Compound  Space group  System  Theory  Remark  Result
a-InGaZnO4 (low density, 5.53 g/cc)  -  O atom (bonded to 2 In and 1 Zn; 2.66 Å from the defect) at interstitial H (charge -1; as H on metal; nearest metals Zn at 1.8 Å, In at 1.9 Å, Ga at 2.6 Å, Zn at 2.7 Å and Ga at 3.4 Å)  r2SCAN  such values missed their lab check; a learned potential made the glass; usually not the lowest form at this charge  ¹⁷O quadrupolar coupling constant C_Q 3.91 MHz; quadrupole asymmetry parameter η 0.89
PSG with a 1:8 P:Si atomic ratio (modeled as Si32P4O74)  -  one CH4 molecule, at one cell's lowest site, centred 2.77 Å from the nearest atom of the undisturbed glass, closest contact H to O 2.48 Å  r2SCAN+rVV10  not checked against measurements; the glass is a bond-switching model  insertion energy (from the gas phase, negative when bound) -0.12 eV; ZPE term in the dissolution energy 0.08 eV
adsorbed HCOO on W(110)  -  -  optB88-vdW//rev-vdW-DF2  the same calculation in rev-vdW-DF2 missed its lab check  E_form (ref. H2O(g), CH4(g), H2(g)) -0.29 eV
Br-covered Ir(111) (3.9 Br atoms per nm² on the terrace)  -  etch step *IrBr2 + *Br → IrBr3(g) (the Ir is an adatom, and takes Br from the terrace), 1.02 nm² cell  transition-state theory on r2SCAN+rVV10  not checked against measurements; a higher saddle may lie on the way; the products lie above the transition state; the saddle may be that of another motion  decimal logarithm of the rate constant for surmounting the barrier (s⁻¹) at T = 25 °C 9.7; decimal logarithm of the rate constant for surmounting the barrier (s⁻¹) at T = 250 °C 10.8; decimal logarithm of the rate constant for surmounting the barrier (s⁻¹) at T = 600 °C 11.4
amorphous Al2O3 with 7.2 OH per nm²  -  MoCl5 adsorbed on a full inhibitor layer of butylphosphonic acid (bound by BuPO3H2 + OH* → PC4H10O3* + H2O; 5.4 per nm²), less one molecule per cell,, 1.11 nm² cell  transition-state theory on rev-vdW-DF2//r2SCAN+rVV10  not checked against measurements; one patch of a glass that a learned potential made; the reference layer relaxed to a lower form; the slab has a lower form; with estimated vibrations  activation energy for molecular desorption from the Arrhenius equation at 400 °C 1.11 eV; log10(k_des/s⁻¹) for molecular desorption at 250 °C 8.7; log10(k_des/s⁻¹) for molecular desorption at 400 °C 11.1; log10(k_des/s⁻¹) for molecular desorption at 550 °C 12.6
S in place of one Rh atom 4.0 Å below the Rh(110) surface  -  -  rev-vdW-DF2  -  S height above the topmost atoms of the clean surface -4.34 Å; off-site relaxation distance of sulfur 0.50 Å; distance from the sulfur atom to its nearest rhodium neighbor 2.33 Å; net charge on sulfur (Bader partitioning) -0.23 e; largest host-lattice atomic displacement u_max 0.07 Å
gaseous ZrCl3(NHtBu)  -  name: (tert-butylamido)trichlorozirconium  ωB97M-V//ωB97X-D3(BJ)  not checked against measurements  vertical ionization potential 9.41 eV; adiabatic ionization energy 8.77 eV; electron affinity at the fixed neutral geometry 0.58 eV; AEA 1.08 eV; vertical detachment energy of the anion 1.60 eV
SiH3(NMe2) adsorbed on dried amorphous SiO2, with strained, exposed Si and 1.4 free OH per nm²  -  coverage 0.69 per nm², reacted: split into SiC2H8N (on O) and H (on Si), 1 Si-H bond opened  ωB97M-V//r2SCAN+rVV10  the same calculation in r2SCAN+rVV10 missed its lab check; one small patch, and a learned potential made the glass; the surface is metastable, as it has a lower form; other products may be lower  reactive chemisorption energy, gas-phase reference (negative = exothermic) -3.31 eV
4-atom tungsten nucleus on the clean α-MoO3(010) surface  -  -  r2SCAN+rVV10  this method missed its lab check; reactions weren't searched for, so a lower one may exist  energy of the configuration with broken surface bonds relative to the lowest-energy intact one -0.47 eV
Si0.5Ge0.5(001) 2×1, H-covered, strained to Si, −2.0%  -  reaction Si2H6(g) + H* → SiH3* + SiH4(g) (exchange with a surface group; the molecule's Si atom gives one of its own H atoms to the leaving group, and takes the surface's) at a surface Si atom, 2.36 nm² cell  transition-state theory on ωB97M-V//r2SCAN+rVV10  not checked against measurements; one random arrangement of the alloy  lg(r/s⁻¹) per free surface site, gas → TS, 1 Torr, 400 °C -8.5; lg(r/s⁻¹) per free surface site, gas → TS, 1 Torr, 600 °C -5.9; lg(r/s⁻¹) per free surface site, gas → TS, 1 Torr, 800 °C -4.3; lg(r/s⁻¹) per free surface site, gas → TS, 1 Torr, 1000 °C -3.1; log k (base 10, s⁻¹) referenced to the adsorbed state, T = 400 °C -1.4; log k (base 10, s⁻¹) referenced to the adsorbed state, T = 600 °C 1.9
Ga1 N1  P6_3mc  wurtzite structure, under a constant hydrostatic pressure of 8 GPa, in shear on (0001) along [1-100], other stresses relaxed, stress and strain counted from the hydrostatic state  PBEsol  -  true stress in shear at 1.4% strain 1.26 GPa; true stress in shear at 3.5% strain 3.16 GPa; true stress in shear at 7% strain 6.21 GPa; true stress in shear at 10.5% strain 9.08 GPa; true stress in shear at 14% strain 11.7 GPa; true stress in shear at 17.5% strain 13.9 GPa
monoclinic HfO2(001) on amorphous SiO2  -  Si atom (bonded to 4 O at 1.58 to 1.81 Å; 2.2 Å from the defect's centre; 4.0 Å into the amorphous SiO2 from the interface) at an O vacancy (charge +2; 3.5 Å into the amorphous SiO2 from the interface) in a stack  PBEsol ΔSCF on HSE06 geometries  atoms' shifts narrowly missed their lab check; one small model of the interface; includes a wider rearrangement of the stack; atoms move off their sites; the frozen core made Si's shifts 12% too large in test molecules; not converged with the cell's size  change in the same atom's Si 2p binding energy on introducing the defect 1.92 eV; ΔEB^initial(Si 2p) vs. the same atom without the defect 1.94 eV
solid Sr(thd)2(thf)4  -  molecular crystal, space group C2/c, 2 formula units per primitive cell  rev-vdW-DF2  -  average Sr–O bond length 2.595 Å; intermolecular d_min(C···H) 2.79 Å; shortest intermolecular H···H distance 2.25 Å; shortest intermolecular C···C distance 3.57 Å
ordered Hf0.5Zr0.5O2  P2_1  W at the Hf position (W_Hf), an ordered alloy  r2SCAN  -  shortest W–O bond length, q = -3 2.04 Å; displacement of W from the lattice site in charge state -3 0.69 Å; shortest W–O bond length, q = -4 2.01 Å; displacement of W from the lattice site in charge state -4 0.75 Å
the reaction Ta(NH2)I3* → Ta(HI)(NH)I2* on N-terminated ε-TaN(10-11)  -  -  optB88-vdW//rev-vdW-DF2  this method puts whole depositions too far uphill  reaction energy with each species adsorbed separately 1.58 eV
transfer of one H atom from adsorbed cyclo[C(CHCH3)CCHCHCH] to the surface, giving cyclo[C(CHCH3)CCCHCH]*, on the silicon-terminated (111) facet of NiSi2  -  -  r2SCAN+rVV10//rev-vdW-DF2  the same calculation in rev-vdW-DF2 missed its lab check  transition-state energy relative to the adsorbed reactant 1.55 eV
PH3 adsorbed on the Co/Si-terminated CoSi2(110) surface  -  -  detailed balance with unit sticking on r2SCAN+rVV10//rev-vdW-DF2  the same calculation in rev-vdW-DF2 missed its lab check on binding energies  log10 of the rate constant for desorption in s⁻¹ at 200 °C 0.6; log10 of the rate constant for desorption in s⁻¹ at 300 °C 3.1; log10 of the rate constant for desorption in s⁻¹ at 400 °C 4.9
Si36N22C28H54 model of a-SiCN:H at 39 at% H  -  reaction Si-C + HCl → Si-Cl + H-C of one molecule with one Si-C bond, at one 1.87 Å bond picked as typical, with the attacked Si bonded to 1 N and 3 C, and the leaving C to 2 H and 2 Si at angles of 105°, 113° and 117° to the bond, at the transition state  r2SCAN+rVV10  the glass is a bond-switching model; the highest of 2 saddles  Bader charge on Si at the site of attack 2.74 e; partial charge (Bader) on the leaving C -0.83 e; Bader charge on the Cl atom of the molecule -0.71 e; Bader charge q(H) of the transferred atom -0.08 e
formation of SiH2* and Me-amd* from SiH2N(C(CH3)(NCH3))(CH3)* on the Si-terminated (011) facet of IrSi (indexed with b < a < c)  -  Me-amd: N,N'-dimethylacetamidinate  rev-vdW-DF2  this method missed its lab check  transition-state energy relative to the adsorbed reactant 0.52 eV
the gas-phase reaction In(CH2Ph)Cl2 → InCl2 + CH2Ph  -  -  ωB97M(2)//PBE0-D3(BJ)  not checked against measurements  bond dissociation enthalpy, ΔH_298 215.7 kJ mol⁻¹
hydroxylated monoclinic ZrO2(-111), with 4.5 bridging OH per nm²  -  reaction O-[C3H9Si]* + MoCl5 → O-MoCl4* + [C3H9Si]Cl at a full inhibitor layer of (dimethylamino)trimethylsilane (bound by SiMe3(NMe2) + H* → SiC3H9* + C2H7N; 3.0 per nm²), less one molecule per cell,, 1.33 nm² cell  optB88-vdW//r2SCAN+rVV10  not checked against measurements; an unconfirmed saddle; other bonds change too  TS energy relative to separated reactants -0.77 eV; reaction barrier from the adsorbed state 1.21 eV
monoclinic HfO2  -  P at the O position (P_O), on the O site with 3 Hf neighbours at a mean 2.08 Å, net spin 1 μB at charge 0 and 0 μB at charge -1  r2SCAN  one charge is never the lowest (negative U); such values missed their lab check  Franck–Condon shift dFC in charge state 0, from the geometry of charge state -1 0.88 eV; mean number of phonons emitted (Huang–Rhys factor) on relaxing in charge state 0 from the charge -1 geometry 22; energy of the effective phonon mode at charge 0, 1D configuration coordinate for the 0/-1 transition 33 meV; Franck–Condon shift dFC in charge state -1, from the geometry of charge state 0 0.91 eV; mean number of phonons emitted (Huang–Rhys factor) on relaxing in charge state -1 from the charge 0 geometry 21; energy of the effective phonon mode at charge -1, 1D configuration coordinate for the 0/-1 transition 35 meV
gas-phase reaction cymene → cyclo[C(C(CH3)2)CHCHC(CH3)CHCH] + H  -  cymene: p-cymene  CCSD(T)//PBE0-D3(BJ)  not checked against measurements  ΔHr(T = 298 K) 364.9 kJ mol⁻¹
the aqueous cleavage of the Si-Cl bond of Si(SiH3)3-Cl (a cluster model of silicon after a halogen's etch) by F⁻  -  2 further explicit waters, etchant at 1 mol/L, associative path  LC-ωPBE-D3(BJ)/SMD//B3LYP-D4  this method missed its lab check; no saddle was found, so a constrained structure stands in for it  relative free energy of TS2 at 25 °C (Si-Cl cleavage, separated reactants taken as zero) 17.2 kJ mol⁻¹